Ag3Cu3In2 (Pm) by r2SCAN -> electronic density of states near the Fermi level (within about 0.2 eV) 0.287 states/eV per atom
V6GeSi (Pm-3), under uniaxial strain of +1% in the [001] direction, other dimensions fixed by PBE -> electronic density of states near the Fermi level (within about 0.2 eV) 1.417 states/eV per atom, elastic strain energy 0.905 meV per atom, axial stress under uniaxial loading (tensile positive) 2.663 GPa
Zr2Al (I4/mcm), +0.8% biaxial strain in the (001) plane by PBEsol -> V/N 20.5 Å³ per atom
NaPbAs (P4/nmm) by PBE+D3(BJ) -> V/N 29.5 Å³ per atom
ZnTe, biaxially strained by -1% in the (001) plane by PBE (remark: doubtful) -> static dielectric constant ε0 12.0; vs experiment: unstrained ZnTe (zincblende, F-43m): static permittivity 10.1 (single crystal, clamped)
MnCoPd3Ni3 (P4mm), +2% [001] uniaxial strain by PBE -> lattice parameter a 3.728 angstrom, c 7.530 angstrom, D_calc 9.665 g/cc, average distance from each atom to its closest neighbor 2.576 angstrom, minimum first-shell coordination distance d_min of Ni 2.544 angstrom, d_max from Ni to its first coordination shell 2.700 angstrom
TlScZr2O6 (Amm2) by MACE-MPA-0 (machine-learned potential) -> formation energy per atom -2.88 eV atom⁻¹
Cs2PbSnI6 (P4/m), 6 GPa by LDA -> volume change -17.00 %
AlBAs2 (Cm) by rSCAN -> electronic density of states near the Fermi level (within about 0.2 eV) 0.104 states/eV per atom
KLaRu2S6 (P4/mmm) by MACE-MPA-0 (machine-learned potential) -> c44 6.22 GPa
Hf3SnO8 (Pmm2), -1% uniaxial strain along [100] by PBE -> elastic strain energy 0.724 meV per atom, axial stress under uniaxial loading (tensile positive) -1.856 GPa
VB (Fm-3m) by PBEsol -> electronic density of states near the Fermi level (within about 0.2 eV) 0.268 states/eV per atom, average electron speed at the Fermi level 4.419 10⁵ m/s, VRH shear modulus G 151.9 GPa, Hill-averaged Young's modulus 378.5 GPa, c11 592.8 GPa, c12 76.55 GPa
Ni2In3 (P-3m1), +1% biaxial strain in the (0001) plane by PET-OMat-S (machine-learned potential) -> elastic strain energy 1.986 meV per atom, average in-plane normal stress (+ tensile, − compressive) 1.712 GPa
TiMo3N4 (P2/m) by r2SCAN -> lattice parameter a 4.933 angstrom, b lattice parameter 2.858 angstrom, c 5.621 angstrom, D_calc 8.207 g/cc, average distance from each atom to its closest neighbor 2.150 angstrom, angle between the a and c axes of the conventional cell 90.16 °
KBiHf2O6 (Pmm2) by SevenNet-0 (machine-learned potential) -> V/N 14.4 Å³ per atom
K5TeCl3 (P-62m) by revPBE -> electron effective mass 0.50 mₑ